{"compound": "orthorhombic Cs2SrCaBi2", "space_group": "#26", "method": "r2SCAN with spin-orbit coupling", "Rashba coefficient of the conduction edge in r2SCAN [eV Å]": 0.05, "share of the conduction edge's spins on one axis in r2SCAN [%]": 74, "overall share of the conduction edge's spins on one axis in r2SCAN [%]": 74, "valley splitting of the valence edge in r2SCAN [meV]": 0.000}
{"compound": "AgInCr4Se8", "space_group": "F-43m", "method": "r²SCAN", "largest atomic moment [μB]": 2.94, "magnetisation [T]": 0.45}
{"compound": "tetragonal Ba2Mg2TiN4", "space_group": "#132", "method": "r2SCAN+rVV10", "density [g/cm³]": 4.70, "energy above competing phases [meV/atom]": 178, "cohesive energy [eV/atom]": 4.62}
{"compound": "trigonal KNa2Be3Sb3", "space_group": "#156", "method": "HSEsol", "magnetic moment [μB/atom]": 0.00}
{"compound": "rhombohedral AsBr3Cl14", "space_group": "#146", "method": "r2SCAN+D4", "density [g/cm³]": 2.62}
{"compound": "tetragonal InPS4", "space_group": "#82", "experiment": "density 3.177 g/cm³ (tetragonal, calculated from X-ray cell)", "method": "r2SCAN+rVV10", "density [g/cm³]": 3.16, "energy above competing phases [meV/atom]": 1, "cohesive energy [eV/atom]": 3.57}
{"compound": "monoclinic KGeOsO5", "space_group": "#15", "method": "r²SCAN", "volume [Å³/atom]": 13.1}
{"compound": "orthorhombic OsO2", "space_group": "#60", "method": "r²SCAN", "magnetic moment [μB/atom]": 0.00}
{"compound": "LuOCl", "space_group": "P4/nmm", "method": "HSE", "volume [Å³/atom]": 18.7}
{"compound": "rhombohedral YBiTe3", "space_group": "#160", "method": "r2SCAN+rVV10", "magnetic moment [μB/atom]": 0.00}
{"compound": "trigonal Al5MoN4", "space_group": "#156", "system": "nonmagnetic calculation", "method": "r²SCAN", "density [g/cm³]": 3.99, "cohesive energy [eV/atom]": 5.35, "states at Fermi level [per eV per atom]": 0.16}
{"compound": "Tm2CoPa4O14", "space_group": "C2/m", "method": "r2SCAN+U", "remark": "4f levels left out", "computed least direct gap [eV]": 3.22}
{"compound": "tetragonal ThMnH3", "space_group": "#123", "method": "r²SCAN", "volume [Å³/atom]": 10.5}
{"compound": "rhombohedral AgF4", "space_group": "#148", "method": "GGA-PBE", "volume [Å³/atom]": 16.4}
{"compound": "triclinic RuSi4P4", "space_group": "#1", "method": "r²SCAN", "volume [Å³/atom]": 16.8}
{"compound": "hexagonal AgF3", "space_group": "#178", "method": "r²SCAN", "formation energy [eV/atom]": -1.16}